DFT results

* Ti6RhNi [Pm-3]: PBEsol average DOS within approximately ±0.2 eV of the Fermi level 1.310 states/eV per atom
* RhCu [Pm-3m]: LDA+SOC average DOS within approximately ±0.2 eV of the Fermi level 2.005 states/eV per atom, mean Fermi speed 2.589 10⁵ m/s, maximum local spin moment 0.000 μ_B
* La3Te2S [P-3m1]: SCAN+rVV10 average DOS within approximately ±0.2 eV of the Fermi level 0.649 states/eV per atom
* BaCaCuGa [R3m]: r2SCAN+rVV10 average DOS within approximately ±0.2 eV of the Fermi level 0.725 states/eV per atom, mean Fermi speed 3.272 10⁵ m/s
* Sc4SnN2S [P-6m2]: r2SCAN average DOS within approximately ±0.2 eV of the Fermi level 0.340 states/eV per atom
* Cu4TeSe5 [I4/m]: r2SCAN average DOS within approximately ±0.2 eV of the Fermi level 0.500 states/eV per atom, Voigt–Reuss–Hill shear modulus 35.90 GPa, Hill-averaged Young's modulus 94.46 GPa, elastic tensor component C11 144.7 GPa, elastic tensor component C12 59.25 GPa, elastic tensor component C13 54.69 GPa
* CaMg2Ni2 [I4/mmm]: vdW-DF2 average DOS within approximately ±0.2 eV of the Fermi level 0.487 states/eV per atom
* Y2SiS [R-3m]: HSE06 average DOS within approximately ±0.2 eV of the Fermi level 0.182 states/eV per atom, mean Fermi speed 5.579 10⁵ m/s, Voigt–Reuss–Hill shear modulus 46.33 GPa, Hill-averaged Young's modulus 114.7 GPa, elastic tensor component C11 122.4 GPa, elastic tensor component C12 44.57 GPa
* TaAl5 [P4/mmm]: WC average DOS within approximately ±0.2 eV of the Fermi level 0.577 states/eV per atom
* YHf2N3 [P-3m1]: r2SCAN average DOS within approximately ±0.2 eV of the Fermi level 0.239 states/eV per atom, intraband plasma frequency ωp (isotropic average) 6.769 eV, intraband plasma energy for polarisation parallel to the basal plane 6.776 eV, c-axis Drude plasma frequency 6.755 eV, ρ0λ averaged over transport directions 10.58 10⁻¹⁶ Ω m², ρ0λ within the basal plane 10.30 10⁻¹⁶ Ω m²
* Cd6Ga2N [Fm-3m], on the lattice of Mg6Ga2N: r2SCAN average DOS within approximately ±0.2 eV of the Fermi level 0.320 states/eV per atom
* Ti2TaSb [P4/mmm], on the lattice of Ti2TaBi: HSE06 average DOS within approximately ±0.2 eV of the Fermi level 0.565 states/eV per atom
* IrPdO2 [R-3m]: r2SCAN+rVV10 average DOS within approximately ±0.2 eV of the Fermi level 0.207 states/eV per atom, mean Fermi speed 4.360 10⁵ m/s
* Al2ScPd3 [P4/mmm]: r2SCAN average DOS within approximately ±0.2 eV of the Fermi level 0.419 states/eV per atom, intraband plasma frequency ωp (isotropic average) 5.872 eV, intraband plasma energy for polarisation parallel to the basal plane 6.461 eV, c-axis Drude plasma frequency 4.466 eV, ρ0λ averaged over transport directions 10.58 10⁻¹⁶ Ω m², ρ0λ within the basal plane 8.548 10⁻¹⁶ Ω m²
* SrSn5 [P6/mmm]: optB86b-vdW (remark: doubtful) average DOS within approximately ±0.2 eV of the Fermi level 0.467 states/eV per atom
* Y6InBiO2 [Fm-3m], -0.5% uniaxial strain along [110]: AM05 average DOS within approximately ±0.2 eV of the Fermi level 0.914 states/eV per atom